Relaxed structures from a DFT study of Ga on As's site at the As core of the perfect 60° dislocation in GaAs (F-43m)

They can include metastable forms and reference structures, such as a clean host or a free molecule. Learned potentials proposed many of the starting structures, and made any amorphous part.

The defect in the dipole's cell (As287Ga289), relaxed in r2SCAN:
576
Lattice="18.9511 -19.7375 -0.8986 22.6495 19.7375 0.508 0 0 16.0337" pbc="T T T"
As 24.823 -0.432 -0.213
As 23.014 -3.706 0.024
Ga 18.339 -2.878 0.004
Ga 25.319 -2.868 0.027
Ga 23.179 -6.169 0.149
As 16.105 -3.75 0.088
As 20.648 -16.86 0.208
Ga 23.026 -16.024 0.204
As 23.191 -13.556 0.238
As 25.606 -10.268 0.239
Ga 20.928 -9.451 0.223
As 20.873 -6.99 0.165
As 27.956 -6.913 0.217
Ga 16.271 -6.196 0.216
As 30.335 -3.43 0.198
Ga 11.274 -0.922 0.223
Ga 16.13 -16.046 0.264
As 16.283 -13.594 0.319
Ga 25.553 -12.758 0.259
Ga 18.583 -12.743 0.262
As 18.626 -10.286 0.261
Ga 27.951 -9.431 0.283
As 14.044 -7.137 0.326
Ga 30.298 -5.985 0.282
Ga 11.714 -3.244 0.32
Ga 14.091 -9.542 0.353
As 11.79 -10.303 0.5
Ga 32.875 -2.737 0.499
Ga 9.451 -6.406 0.616
As 7.142 -7.085 0.714
As 9.466 -4.035 0.736
As 40.427 -0.44 0.663
As 33.501 -0.318 0.739
Ga 35.914 0.444 0.693
Ga 5.135 -2.864 0.848
As 36.464 2.865 0.835
Ga 7.993 0.329 1.047
Ga 1.197 0.442 1.047
Ga 32.14 3.963 1.006
Ga 34.446 7.032 0.954
As 5.614 -0.435 1.05
As 8.802 2.727 1.15
As 29.903 3.106 1.145
As 32.132 6.35 1.056
Ga 27.557 7.062 1.239
Ga 29.803 10.252 1.156
Ga 11.344 3.477 1.294
As 11.313 6.022 1.278
Ga 13.656 6.938 1.344
As 13.657 9.457 1.289
As 27.511 9.478 1.254
Ga 25.323 13.583 1.333
Ga 25.443 3.738 1.419
As 18.409 6.16 1.421
As 25.309 6.181 1.357
Ga 20.714 6.986 1.413
As 20.669 9.446 1.381
Ga 16.004 10.279 1.359
Ga 22.973 10.279 1.352
As 23.021 12.735 1.378
As 16.063 12.766 1.361
Ga 18.424 13.56 1.4
As 25.476 16.036 1.409
As 16.259 2.838 1.49
As 23.209 2.859 1.515
Ga 18.557 3.693 1.512
As 18.62 16.023 1.46
Ga 20.995 16.862 1.464
As 14.489 -0.512 1.687
Ga 16.713 0.384 1.725
Ga 23.62 0.421 1.749
As 21.365 -0.439 1.775
As 28.272 -0.355 1.786
As 19.52 -3.716 2.033
Ga 21.794 -2.881 2
As 26.603 -3.653 2.075
Ga 14.952 -2.924 2.081
Ga 28.948 -2.767 2.132
Ga 30.269 0.903 2.076
Ga 19.541 -16.024 2.221
Ga 22.042 -12.732 2.242
As 22.094 -10.266 2.231
Ga 24.423 -9.448 2.232
As 17.422 -7.015 2.224
As 24.388 -6.973 2.17
Ga 19.698 -6.17 2.162
Ga 26.714 -6.132 2.197
As 17.206 -16.89 2.256
As 19.713 -13.565 2.26
Ga 15.19 -12.747 2.339
As 29.117 -10.304 2.309
Ga 17.486 -9.462 2.271
As 31.475 -6.878 2.318
As 12.852 -4.053 2.279
As 15.209 -10.317 2.364
Ga 12.926 -6.424 2.369
Ga 10.637 -9.542 2.531
Ga 33.854 -6.117 2.461
As 34.014 -3.633 2.51
As 10.623 -7.147 2.58
Ga 36.451 -2.862 2.571
Ga 6.057 -6.231 2.737
Ga 8.391 -3.126 2.742
As 36.971 -0.433 2.686
Ga 39.355 0.416 2.676
As 6.103 -3.799 2.829
Ga 32.573 0.73 2.789
As 11.213 -0.933 2.86
Ga 35.467 3.784 2.86
As 35.544 6.205 2.938
As 33.175 3.084 2.98
As 8.834 -0.71 3.08
As 2.262 -0.415 3.053
Ga 4.635 0.446 3.084
As 5.204 2.871 3.11
Ga 7.65 3.633 3.135
Ga 30.996 7.104 3.085
As 30.962 9.503 3.138
Ga 28.76 3.9 3.167
As 7.759 6.123 3.173
As 28.717 6.306 3.227
Ga 10.134 6.908 3.253
As 24.109 9.452 3.349
Ga 12.488 10.33 3.272
Ga 26.389 10.296 3.275
As 26.411 12.73 3.321
As 12.665 2.767 3.376
As 26.597 2.912 3.43
As 14.884 6.139 3.372
As 21.884 6.161 3.421
Ga 17.214 6.977 3.411
Ga 24.162 7.005 3.366
As 17.182 9.452 3.372
Ga 19.512 10.268 3.386
As 19.571 12.732 3.402
Ga 21.901 13.564 3.394
Ga 24.427 16.888 3.438
As 19.771 2.861 3.54
Ga 15.012 3.657 3.455
Ga 22.042 3.706 3.505
As 22.093 16.021 3.46
Ga 13.178 0.347 3.584
Ga 20.178 0.416 3.749
Ga 27.041 0.498 3.738
As 17.926 -0.443 3.766
As 24.822 -0.431 3.797
As 23.015 -3.707 4.034
Ga 18.345 -2.88 4.022
Ga 25.32 -2.867 4.036
As 16.11 -3.753 4.101
Ga 11.619 -3.081 4.121
As 20.649 -16.86 4.218
Ga 23.028 -16.021 4.219
As 23.192 -13.554 4.248
As 25.608 -10.268 4.249
Ga 20.93 -9.451 4.233
As 20.875 -6.991 4.174
As 27.957 -6.912 4.227
Ga 16.273 -6.197 4.23
Ga 23.18 -6.169 4.158
As 30.336 -3.429 4.207
Ga 16.13 -16.045 4.274
As 16.284 -13.594 4.33
Ga 25.554 -12.759 4.272
Ga 18.584 -12.742 4.272
As 18.627 -10.286 4.271
Ga 27.952 -9.43 4.294
Ga 30.299 -5.985 4.291
Ga 14.085 -9.519 4.394
As 14.035 -7.106 4.395
As 11.79 -10.298 4.512
Ga 32.877 -2.735 4.508
Ga 9.487 -6.352 4.601
As 7.171 -7.041 4.715
As 9.456 -3.952 4.705
As 40.425 -0.441 4.673
As 33.506 -0.317 4.748
Ga 35.916 0.443 4.701
As 36.465 2.865 4.845
Ga 5.176 -2.853 4.875
Ga 32.14 3.966 5.017
Ga 34.448 7.035 4.965
As 5.746 -0.43 5.072
Ga 1.194 0.442 5.061
Ga 8.177 0.396 5.13
As 32.134 6.354 5.067
As 8.836 2.792 5.162
As 29.903 3.108 5.153
Ga 27.567 7.077 5.249
Ga 29.821 10.285 5.163
Ga 11.37 3.507 5.339
As 11.316 6.038 5.289
As 13.659 9.457 5.297
As 27.528 9.498 5.263
Ga 25.333 13.59 5.345
Ga 25.448 3.746 5.428
As 18.409 6.16 5.43
As 25.318 6.191 5.366
Ga 13.661 6.939 5.356
Ga 20.715 6.987 5.421
As 20.671 9.448 5.391
Ga 16.005 10.279 5.367
Ga 22.976 10.283 5.362
As 23.029 12.739 5.389
As 16.064 12.766 5.37
Ga 18.425 13.559 5.409
As 25.506 16.044 5.425
As 16.261 2.851 5.501
As 23.214 2.864 5.525
Ga 18.566 3.695 5.519
As 18.62 16.022 5.469
Ga 20.995 16.861 5.475
As 14.419 -0.517 5.63
Ga 16.667 0.402 5.695
As 21.375 -0.437 5.789
As 28.272 -0.356 5.794
Ga 23.627 0.426 5.763
As 19.524 -3.716 6.046
Ga 21.799 -2.879 6.011
As 26.603 -3.652 6.084
Ga 14.916 -2.931 6.066
Ga 28.947 -2.767 6.14
Ga 30.269 0.903 6.079
Ga 19.542 -16.023 6.23
As 22.096 -10.266 6.24
Ga 24.425 -9.449 6.243
As 17.425 -7.013 6.235
As 24.389 -6.973 6.179
Ga 19.702 -6.171 6.172
Ga 26.715 -6.131 6.206
As 12.691 -3.777 6.248
As 17.208 -16.893 6.263
As 19.715 -13.564 6.269
Ga 22.043 -12.731 6.253
As 29.118 -10.304 6.32
Ga 17.489 -9.46 6.281
As 31.475 -6.879 6.326
Ga 15.191 -12.749 6.351
As 15.214 -10.319 6.379
Ga 12.852 -6.214 6.354
Ga 10.644 -9.51 6.532
Ga 33.854 -6.118 6.469
As 34.013 -3.634 6.519
As 10.612 -7.106 6.586
Ga 36.45 -2.862 6.58
Ga 6.084 -6.206 6.749
As 36.969 -0.433 6.696
Ga 39.352 0.415 6.685
As 6.173 -3.771 6.849
Ga 8.477 -3.085 6.785
Ga 32.571 0.729 6.794
Ga 35.466 3.786 6.868
As 35.544 6.207 6.948
As 2.287 -0.415 7.049
As 33.175 3.083 6.989
As 9.092 -0.724 7.098
Ga 4.673 0.436 7.08
As 5.213 2.868 7.118
Ga 31.001 7.12 7.093
As 30.97 9.522 7.146
Ga 7.656 3.636 7.171
Ga 28.764 3.906 7.176
As 7.762 6.125 7.186
As 28.723 6.314 7.236
Ga 10.138 6.908 7.274
Ga 12.488 10.328 7.281
Ga 26.399 10.308 7.283
As 26.433 12.745 7.33
As 12.68 2.728 7.372
As 26.6 2.918 7.438
As 14.884 6.136 7.384
As 21.885 6.163 7.43
Ga 17.213 6.975 7.421
Ga 24.164 7.01 7.374
As 17.182 9.451 7.38
As 24.117 9.459 7.357
Ga 19.512 10.268 7.395
As 19.573 12.733 7.41
Ga 21.903 13.565 7.403
Ga 24.436 16.89 7.445
Ga 13.182 0.266 7.547
As 19.768 2.863 7.549
Ga 15.002 3.653 7.467
Ga 22.042 3.707 7.514
As 22.1 16.022 7.467
Ga 20.151 0.414 7.742
Ga 27.047 0.503 7.748
As 17.886 -0.438 7.75
As 24.828 -0.428 7.808
As 23.018 -3.705 8.043
Ga 18.321 -2.876 8.015
Ga 25.323 -2.865 8.046
As 16.08 -3.745 8.096
As 20.652 -16.861 8.224
Ga 23.032 -16.024 8.227
Ga 20.932 -9.45 8.241
As 20.878 -6.99 8.183
As 27.957 -6.911 8.235
Ga 16.261 -6.188 8.23
Ga 23.183 -6.168 8.167
As 30.335 -3.43 8.215
Ga 16.131 -16.051 8.28
As 16.289 -13.601 8.334
As 23.194 -13.556 8.256
Ga 25.556 -12.76 8.285
Ga 18.586 -12.742 8.279
As 18.63 -10.285 8.28
As 25.609 -10.269 8.258
Ga 27.952 -9.429 8.303
As 13.998 -7.038 8.346
Ga 30.299 -5.985 8.299
Ga 14.066 -9.469 8.37
Ga 11.658 -3.031 8.359
As 11.163 -0.656 8.429
As 11.785 -10.281 8.515
Ga 32.873 -2.737 8.515
Ga 9.476 -6.361 8.626
As 7.165 -7.046 8.733
As 40.434 -0.442 8.674
Ga 35.91 0.444 8.71
As 9.479 -3.977 8.751
As 33.498 -0.318 8.755
Ga 5.183 -2.857 8.886
As 36.465 2.864 8.851
Ga 32.142 3.971 9.023
Ga 34.448 7.048 8.97
As 5.736 -0.442 9.084
Ga 8.174 0.333 9.103
Ga 1.206 0.44 9.057
As 32.135 6.36 9.073
As 8.836 2.751 9.173
As 29.906 3.112 9.162
Ga 29.819 10.283 9.175
Ga 11.366 3.464 9.333
As 11.318 6.014 9.296
Ga 27.565 7.078 9.257
As 13.658 9.454 9.306
As 27.527 9.498 9.271
Ga 25.446 3.746 9.437
As 18.408 6.159 9.439
As 25.317 6.191 9.374
Ga 13.654 6.934 9.365
Ga 20.714 6.987 9.429
As 20.672 9.448 9.398
Ga 16.003 10.277 9.376
Ga 22.977 10.283 9.369
As 23.032 12.739 9.396
As 16.064 12.764 9.377
Ga 18.425 13.558 9.417
Ga 25.338 13.589 9.352
As 25.513 16.041 9.43
As 16.257 2.843 9.512
As 23.212 2.864 9.533
Ga 18.558 3.694 9.529
As 18.622 16.021 9.475
Ga 20.998 16.861 9.48
As 14.453 -0.525 9.654
Ga 16.686 0.394 9.723
As 21.358 -0.436 9.787
As 28.275 -0.352 9.804
Ga 23.615 0.425 9.764
As 19.51 -3.712 10.042
Ga 21.788 -2.878 10.012
As 26.605 -3.65 10.093
Ga 14.933 -2.929 10.099
Ga 28.95 -2.765 10.15
Ga 30.271 0.91 10.095
Ga 19.542 -16.023 10.235
As 22.097 -10.266 10.248
As 17.418 -7.008 10.234
As 24.39 -6.972 10.187
Ga 19.696 -6.167 10.173
Ga 26.716 -6.13 10.215
As 17.209 -16.894 10.269
As 19.716 -13.565 10.276
Ga 15.189 -12.742 10.34
Ga 22.044 -12.731 10.259
As 15.207 -10.31 10.349
As 29.118 -10.307 10.325
Ga 17.485 -9.456 10.284
Ga 24.425 -9.448 10.251
As 31.475 -6.879 10.334
Ga 12.876 -6.282 10.388
As 12.752 -3.87 10.351
Ga 10.641 -9.517 10.547
Ga 33.853 -6.117 10.476
As 34.013 -3.634 10.525
As 10.612 -7.118 10.605
Ga 36.449 -2.862 10.584
As 36.971 -0.434 10.698
Ga 39.354 0.414 10.684
Ga 6.079 -6.206 10.765
Ga 8.473 -3.087 10.814
Ga 32.574 0.733 10.805
As 6.168 -3.774 10.866
Ga 35.468 3.788 10.874
As 33.176 3.086 10.995
As 35.544 6.21 10.951
As 2.275 -0.417 11.054
Ga 4.655 0.433 11.081
As 5.211 2.862 11.126
Ga 30.999 7.115 11.101
As 9.065 -0.723 11.16
Ga 7.661 3.614 11.178
Ga 28.762 3.906 11.183
As 7.764 6.111 11.192
As 28.72 6.312 11.243
As 30.967 9.516 11.157
Ga 10.138 6.903 11.274
Ga 12.487 10.329 11.288
Ga 26.397 10.307 11.293
As 26.429 12.742 11.34
As 12.67 2.705 11.378
As 26.598 2.916 11.446
As 14.88 6.129 11.391
As 21.885 6.163 11.438
Ga 17.208 6.972 11.43
Ga 24.164 7.009 11.382
As 17.18 9.449 11.388
As 24.116 9.458 11.366
Ga 19.51 10.267 11.403
As 19.572 12.731 11.417
Ga 21.902 13.564 11.409
Ga 24.436 16.887 11.449
Ga 14.989 3.642 11.475
Ga 22.04 3.707 11.522
As 22.1 16.021 11.472
Ga 13.173 0.238 11.569
As 19.767 2.863 11.558
As 17.9 -0.44 11.773
As 24.82 -0.429 11.811
Ga 20.159 0.415 11.756
Ga 27.04 0.5 11.753
As 23.012 -3.704 12.046
Ga 18.334 -2.877 12.029
As 16.096 -3.743 12.122
Ga 25.317 -2.866 12.05
As 20.648 -16.861 12.23
Ga 23.028 -16.023 12.23
Ga 20.929 -9.45 12.246
As 20.873 -6.989 12.187
As 27.958 -6.913 12.243
Ga 16.268 -6.189 12.241
Ga 23.178 -6.168 12.172
As 30.337 -3.429 12.224
Ga 16.13 -16.046 12.283
As 16.284 -13.594 12.332
As 23.192 -13.556 12.263
Ga 25.556 -12.762 12.286
Ga 18.584 -12.742 12.285
As 18.626 -10.285 12.283
As 25.608 -10.27 12.265
Ga 27.953 -9.432 12.309
As 14.036 -7.117 12.347
Ga 30.299 -5.985 12.307
Ga 14.086 -9.527 12.372
Ga 11.651 -3.071 12.395
As 11.789 -10.297 12.524
Ga 32.878 -2.734 12.523
As 11.161 -0.694 12.466
Ga 9.473 -6.366 12.645
As 7.162 -7.055 12.744
As 40.42 -0.441 12.681
Ga 35.92 0.444 12.715
As 9.46 -3.985 12.784
As 33.509 -0.316 12.763
Ga 5.169 -2.862 12.898
As 36.466 2.865 12.857
Ga 32.14 3.965 13.031
Ga 34.446 7.037 12.978
As 5.695 -0.444 13.088
Ga 1.187 0.442 13.057
As 32.133 6.352 13.08
Ga 8.123 0.306 13.166
As 8.827 2.732 13.188
As 29.904 3.104 13.167
Ga 29.815 10.276 13.184
Ga 11.356 3.471 13.331
As 11.316 6.018 13.297
Ga 27.563 7.073 13.266
As 13.658 9.456 13.312
As 27.523 9.492 13.281
Ga 25.445 3.744 13.444
As 18.407 6.158 13.447
As 25.314 6.188 13.382
Ga 13.654 6.937 13.37
Ga 20.712 6.985 13.437
As 20.67 9.446 13.406
Ga 16.003 10.279 13.382
Ga 22.974 10.28 13.377
As 23.026 12.736 13.404
As 16.063 12.766 13.385
Ga 18.424 13.559 13.423
Ga 25.329 13.585 13.361
As 25.501 16.036 13.438
As 16.252 2.84 13.519
As 23.21 2.862 13.542
Ga 18.553 3.69 13.536
As 18.617 16.022 13.482
Ga 20.991 16.861 13.484
As 14.425 -0.507 13.721
Ga 16.666 0.384 13.733
As 21.365 -0.437 13.798
As 28.271 -0.357 13.809
Ga 23.62 0.424 13.774
Ga 21.795 -2.879 14.022
As 19.521 -3.714 14.054
As 26.601 -3.653 14.099
Ga 14.922 -2.918 14.114
Ga 30.27 0.9 14.094
Ga 19.541 -16.024 14.243
As 17.423 -7.013 14.245
As 24.387 -6.973 14.193
Ga 19.699 -6.169 14.184
Ga 26.713 -6.132 14.221
Ga 28.946 -2.768 14.155
As 17.205 -16.888 14.278
As 19.713 -13.565 14.283
Ga 22.041 -12.732 14.266
As 22.093 -10.266 14.255
As 29.118 -10.309 14.334
Ga 17.488 -9.462 14.293
Ga 24.422 -9.449 14.256
As 31.475 -6.879 14.343
As 12.794 -3.985 14.313
Ga 15.193 -12.758 14.354
As 15.216 -10.332 14.366
Ga 12.896 -6.371 14.365
Ga 33.854 -6.117 14.485
As 34.014 -3.633 14.535
Ga 10.637 -9.536 14.554
As 10.612 -7.142 14.614
Ga 36.452 -2.861 14.595
As 36.972 -0.432 14.711
Ga 39.356 0.417 14.699
Ga 6.067 -6.218 14.772
Ga 8.447 -3.066 14.842
Ga 32.573 0.727 14.809
As 6.154 -3.79 14.874
Ga 35.466 3.783 14.882
As 33.174 3.081 15.004
As 35.544 6.203 14.96
As 2.242 -0.416 15.057
Ga 4.606 0.444 15.067
As 5.202 2.865 15.13
Ga 30.996 7.104 15.109
As 9.035 -0.722 15.19
Ga 7.655 3.625 15.172
Ga 28.761 3.896 15.191
As 7.76 6.118 15.198
As 30.963 9.502 15.163
As 28.717 6.302 15.251
Ga 10.136 6.901 15.277
Ga 12.487 10.328 15.296
Ga 26.39 10.3 15.3
As 26.419 12.734 15.348
As 12.689 2.782 15.38
As 14.894 6.158 15.398
As 21.882 6.161 15.446
Ga 17.219 6.989 15.437
Ga 24.16 7.005 15.39
As 17.186 9.461 15.396
As 24.11 9.453 15.374
Ga 19.514 10.272 15.411
As 19.571 12.735 15.425
Ga 21.899 13.564 15.417
As 26.596 2.912 15.454
Ga 15.008 3.68 15.481
Ga 22.038 3.705 15.53
As 22.087 16.021 15.479
Ga 24.417 16.887 15.45
As 19.765 2.86 15.565
Ga 13.168 0.341 15.653
As 17.905 -0.442 15.778
Ga 20.161 0.413 15.763
Ga 27.043 0.498 15.762
